Calculated properties

Compound, Space group, System, Theory, Remark, Surface formation energy [J/m²], experiment
tetragonal ZrTaSi, "I4/mmm, #139", "(001)-oriented surface, 7.3 Å film", HSE, doubtful: it includes the strain energy of another functional's geometry, 1.87, -
HfTa6Mo2, C2/m, "(100) surface, 9.8 Å film", SCAN+rVV10, doubtful: it includes the strain energy of another functional's geometry, 3.38, -
tetragonal Sc2NiAl, "P4/mmm, #123", "(110)-oriented surface, 9.1 Å film", HSE, doubtful: it includes the strain energy of another functional's geometry, 1.43, -
tetragonal MnNi3, "I4/mmm, #139", "(100)-oriented surface, 5.2 Å film", r²SCAN, not the ground state; doubtful: it includes the strain energy of another functional's geometry, 2.21, -
rhombohedral MgCdHg3S5, "R3m, #160", "(11-20)-oriented surface, 8.3 Å film", GGA-PBEsol, -, 0.34, -
tetragonal SrScAs, "P4/nmm, #129", "(101)-oriented surface, 11.6 Å film", HSE, doubtful: it includes the strain energy of another functional's geometry, 0.71, -
tetragonal ZrCrB, "P4/nmm, #129", "(001)-oriented surface, 6.7 Å film", LDA, -, 1.98, -
V10Mn, C2/m, "(100) surface, 6.9 Å film", LDA, doubtful: it includes the strain energy of another functional's geometry, 3.16, -
cubic Ni4AgS8, "F-43m, #216", "(001)-oriented surface, 4.8 Å film", MS-B86bl, doubtful: it includes the strain energy of another functional's geometry, 0.21, -
Ru4AuAl5, P4/mmm, "(101) surface, 8.9 Å film", r2SCAN+rVV10, doubtful: it includes the strain energy of another functional's geometry, 2.76, -
monoclinic Hf2Mo3Si4, "P21/c, #14", "(010)-oriented surface, 10.0 Å film", r2SCAN+SOC, doubtful: it includes the strain energy of another functional's geometry, 2.37, -
NiSn3, P63/m, "(0001) surface, 7.9 Å film", r2SCAN+rVV10, doubtful: it includes the strain energy of another functional's geometry, 0.76, -
rhombohedral In3Al2N4As, "R3m, #160", "(11-20)-oriented surface, 5.3 Å film", PET-MAD-S 1.6 (machine-learned potential), -, 1.14, -
HP-LaPdSn, -, "(10-10)-oriented surface, 13.1 Å film", GGA-PBEsol, -, 1.20, -
hexagonal V4AlC2P, "P-6m2, #187", "(11-20)-oriented surface, 7.4 Å film", r²SCAN, -, 2.81, -
L12 Pt3Ag, -, "(311)-oriented surface, 5.9 Å film", EAM (force field), -, 2.14, -
hexagonal MgLaCu, "P-62m, #189", "(10-10)-oriented surface, 13.2 Å film", LDA, doubtful: it includes the strain energy of another functional's geometry, 1.16, -
MnAl, I41/amd, "(101) surface, 6.6 Å film", r²SCAN, doubtful: it includes the strain energy of another functional's geometry, 2.15, -
LuNi, Pnma, "(010) surface, 4.0 Å film", r²SCAN, -, 1.51, -
tetragonal Hf2WGa2, "P4/mbm, #127", "(100)-oriented surface, 3.4 Å film", GGA-PBEsol, -, 2.42, -
hexagonal PdNiGe, "P-62m, #189", "(10-10)-oriented surface, 10.8 Å film", GGA-PBEsol, -, 1.75, -
tetragonal SrRh2Sn2, "I4/mmm, #139", "(100)-oriented surface, 6.6 Å film", r²SCAN, -, 1.20, -
tetragonal ScAsS, "P4/nmm, #129", "(100)-oriented surface, 10.9 Å film", GGA-PBEsol, -, 0.84, -
orthorhombic Ba6Au2Al, "Fmmm, #69", "(100)-oriented surface, 5.7 Å film", PET-OMAD-S (machine-learned potential), -, 0.29, -
geikielite (MgTiO3), R-3, "(10-11) surface, 12.5 Å film", rigid-ion Morse (force field), -, 1.76, -
tetragonal Y3Ru2Au, "P4/mmm, #123", "(110)-oriented surface, 4.8 Å film", SevenNet-l3i5 (machine-learned potential), -, 0.86, -
monoclinic LaPdCuSn2, "P21/m, #11", "(010)-oriented surface, 8.9 Å film", GGA-PBEsol, -, 1.12, -
orthorhombic Ir6NiGa5, "Immm, #71", "(001)-oriented surface, 6.4 Å film", PET-OMat-S (machine-learned potential), -, 1.34, -
rhombohedral CdGa4Bi4S, "R3m, #160", "(010)-oriented surface, 8.9 Å film", PET-OMAD-S (machine-learned potential), -, 0.32, -
bcc vanadium, -, "(10-10)-oriented surface, 11.1 Å film", LDA, doubtful: it includes the strain energy of another functional's geometry, 2.99, "V (bcc, Im-3m): mean surface energy = 2.5 J/m²"
Pd4Te, Fdd2, "(100) surface, 9.6 Å film", GGA-PBEsol, -, 1.10, -
tetragonal MgAg2GeS4, "I-4, #82", "(100)-oriented surface, 11.3 Å film", LDA, doubtful: it includes the strain energy of another functional's geometry, 0.68, -